{"formula": "CsCuCdS2", "sg": "I-4m2", "xc": "HSE06", "cell volume per atom [A^3/atom]": 25}
{"formula": "Li8CoO6", "sg": "P63cm, no. 185", "xc": "HSE06, on the structure from r2SCAN+U", "optical dielectric constant": 3.26}